Simulation summary

We ran DFT (PBEsol) on wurtzite AlN with Mg on 8.33% of the cation sites and V on 4.17% of the cation sites (stress-free, one quasi-random Al42Mg4V2N48 cell) (remark: not checked against measurements) and found that its a lattice parameter is 3.138 Å and its unit-cell dimension along the c axis is 4.997 Å.

When Zr-alloyed polar Pca2₁ HfO2 with Zr on 50% of cation sites (no applied stress, one SQS realization with cell contents Hf16Zr16O64) is calculated with DFT (r2SCAN), the a lattice parameter is 5.267 Å, the b lattice parameter is 5.051 Å and the unit-cell dimension along the c axis is 5.078 Å.

We ran DFT (r2SCAN) on wurtzite GaN doped with 16.7% Sc on the cation sites ((0001) film, in-plane biaxial strain -3%, a single quasi-random Ga40Sc8N48 configuration) (remark: not checked against measurements) and found that its a lattice parameter is 3.145 Å and its unit-cell dimension along the c axis is 5.318 Å.

We ran DFT-LDA on anatase TiO2 ((100) film at +0.5% biaxial strain, space group Imma, the ideal anatase cell's axes) (remark: not checked against measurements) and found that its unit cell parameter a is 3.727 Å, its b-axis lattice constant is 3.761 Å, its length of lattice vector c is 9.509 Å and its V/f.u. is 33.32 Å^3.

We ran DFT (PBEsol) on rock salt ZnO with uncompensated vacancies on 6.25% of the O sites (stress-free, Zn48O45 cell) (remark: not checked against measurements; an electronic state is unsure) and found that its a lattice parameter is 4.256 Å.

We ran DFT-LDA on rock salt AlN with Sc on 45.8% of the cation sites (stress-free, one quasi-random Al26Sc22N48 cell) and found that its a lattice parameter is 4.231 Å.

We ran DFT-LDA on Sn-substituted perovskite BaTiO3 (7 Sn on Ti sites per 8 formula units) (one quasi-random cell, stress-free, space group Pm-3m, pseudocubic axes a ≤ b ≤ c) (remark: not checked against measurements) and found that its unit cell parameter a is 4.067 Å, its b-axis lattice constant is 4.067 Å, its length of lattice vector c is 4.067 Å, its V/f.u. is 67.28 Å^3 and its mean octahedron–anion–octahedron bond angle is 180.0 °.

When wurtzite GaN with Mg on 12.5% of the cation sites and Hf on 12.5% of the cation sites (stress-free, one quasi-random Ga36Mg6Hf6N48 cell) is calculated with hybrid DFT (HSE06) (remark: not checked against measurements), the a lattice parameter is 3.264 Å and the unit-cell dimension along the c axis is 5.201 Å.

When zinc blende GaN with Zn on 4.17% of the cation sites and Hf on 4.17% of the cation sites (stress-free, one quasi-random Ga44Zn2Hf2N48 cell) is calculated with DFT-LDA (remark: not checked against measurements), the a lattice parameter is 4.478 Å.

When rock salt GaN with Ca on 4.17% of the cation sites and Ti on 4.17% of the cation sites (stress-free, one quasi-random Ga44Ca2Ti2N48 cell) is calculated with DFT (PBEsol) (remark: not checked against measurements), the a lattice parameter is 4.251 Å.

We ran DFT (PBEsol) on the perovskite polymorph of KNbO3 (film orientation (001), biaxial strain -1%, space group Cm (No. 8), pseudocubic frame with a ≤ b) (remark: not checked against measurements; functionals give different space groups) and found that its unit cell parameter a is 3.965 Å, its b-axis lattice constant is 3.965 Å, its length of lattice vector c is 4.065 Å, its V/f.u. is 63.89 Å^3, its mean octahedron–anion–octahedron bond angle is 172.1 ° and its greatest deviation of any interaxial angle from 90° is 0.1 °.

We ran r²SCAN+rVV10 on BaTiO3 perovskite with 1 Ti on Ba sites and 1 barium vacancy per 8 f.u. (lowest in energy of the configurations tested, no applied stress, space group Pm, referred to pseudocubic axes a ≤ b ≤ c) (remark: not checked against measurements) and found that its unit cell parameter a is 3.862 Å, its b-axis lattice constant is 3.872 Å, its length of lattice vector c is 4.335 Å, its V/f.u. is 64.81 Å^3, its mean octahedron–anion–octahedron bond angle is 160.8 ° and its greatest deviation of any interaxial angle from 90° is 1.5 °.

We ran DFT (PBEsol) on B3 (zinc blende) Al0.75Sc0.25N containing 18.8 at.% substitutional Ca (cation-site basis) and 6.25% compensating V_N (N-site basis) (no applied stress, one SQS realization with cell contents Al27Sc12Ca9N45) (remark: not checked against measurements) and found that its a lattice parameter is 4.631 Å.

When rutile TiO2 with 2 Al for Ti and 2 Sb for Ti in 8 formula units (lowest arrangement found, stress-free, space group Cmmm, the ideal rutile cell's axes a ≤ b) is calculated with DFT-LDA (remark: not checked against measurements), the unit cell parameter a is 4.545 Å, the b-axis lattice constant is 4.545 Å, the length of lattice vector c is 2.939 Å, the V/f.u. is 30.35 Å^3 and the greatest deviation of any interaxial angle from 90° is 0.1 °.

We ran DFT-LDA on B3 (zinc blende) GaN containing 12.5 at.% substitutional Ca (cation-site basis) and 4.17% compensating V_N (N-site basis) (no applied stress, one SQS realization with cell contents Ga42Ca6N46) (remark: not checked against measurements) and found that its a lattice parameter is 4.538 Å.

When perovskite SrTiO3 with 1 Y for Ti and 1 Nb for Ti in 4 formula units (lowest arrangement found, stress-free, space group P1, pseudocubic axes a ≤ b ≤ c) is calculated with DFT (PBEsol) (remark: not checked against measurements), the unit cell parameter a is 4.005 Å, the b-axis lattice constant is 4.016 Å, the length of lattice vector c is 4.022 Å, the V/f.u. is 64.68 Å^3, the mean octahedron–anion–octahedron bond angle is 159.7 ° and the greatest deviation of any interaxial angle from 90° is 0.1 °.

When perovskite SrTiO3 with 3 Ba for Sr in 4 formula units (lowest arrangement found, stress-free, space group Pm, pseudocubic axes a ≤ b ≤ c) is calculated with DFT (PBEsol) (remark: not checked against measurements; a lower form of the perovskite cell exists), the unit cell parameter a is 3.960 Å, the b-axis lattice constant is 3.969 Å, the length of lattice vector c is 3.969 Å, the V/f.u. is 62.36 Å^3, the mean octahedron–anion–octahedron bond angle is 173.1 ° and the greatest deviation of any interaxial angle from 90° is 0.1 °.

When a superlattice of alternating rutile TiO2 and SiO2 layers in the (110) orientation (1 and 1 cation planes in turn, stress-free, space group Pmm2, the ideal rutile cell's axes a ≤ b) is calculated with DFT (PBEsol) (remark: not checked against measurements), the unit cell parameter a is 4.438 Å, the b-axis lattice constant is 4.438 Å, the length of lattice vector c is 2.796 Å, the V/f.u. is 27.53 Å^3 and the greatest deviation of any interaxial angle from 90° is 0.1 °.

When rock salt Al0.75Sc0.25N with compensating vacancies on 4.17% of the cation sites and compensating vacancies on 4.17% of the N sites (no applied stress, one SQS realization with cell contents Al34Sc12N46) is calculated with r²SCAN+rVV10, the a lattice parameter is 4.185 Å.

We ran DFT (r2SCAN) on polar o-Hf0.5Zr0.5O2 co-doped on the cation sublattice with Mg (3.12%) and W (3.12%) (no applied stress, one SQS realization with cell contents Hf15Zr15MgWO64) (remark: not checked against measurements) and found that its a lattice parameter is 5.264 Å, its b lattice parameter is 5.042 Å and its unit-cell dimension along the c axis is 5.073 Å.

We ran DFT-LDA on B-doped zinc-blende Al0.75Sc0.25N (2.08% of cations replaced) (no applied stress, one SQS realization with cell contents Al35Sc12BN48) (remark: not checked against measurements) and found that its a lattice parameter is 4.442 Å.

We ran DFT (PBEsol) on rock salt ZnO with Cd on 41.7% of the cation sites (stress-free, one quasi-random Zn28Cd20O48 cell) (remark: not checked against measurements) and found that its a lattice parameter is 4.473 Å.

When layered hexagonal (held flat) AlN with Sc on 25% of the cation sites, with the dopants filling whole columns along c (stress-free, Al36Sc12N48 cell) is calculated with DFT (r2SCAN), the a lattice parameter is 3.388 Å and the unit-cell dimension along the c axis is 4.290 Å.

When wurtzite ZnO doped with 58.3% Mg on the cation sites (no applied stress, one SQS realization with cell contents Mg28Zn20O48) is calculated with r²SCAN+rVV10 (remark: not checked against measurements), the a lattice parameter is 3.252 Å and the unit-cell dimension along the c axis is 5.118 Å.